compound, system, method, remark, quadrupole coupling C_Q of ⁷¹Ga [MHz]
amorphous InGaZnO4 of low density (5.24 g/cm³), "Ga atom (bonded to 4 O; 3.88 Å from the defect) at an O vacancy holding one H (charge +1; as H on metal; the missing O was bonded to 2 In, 1 Ga and 1 Zn; nearest metals Ga at 1.8 Å, Zn at 2.0 Å, In at 2.5 Å, In at 3.1 Å and In at 3.7 Å)", LAK on r2SCAN geometries, such values missed their lab check; a learned potential made the glass, 25.3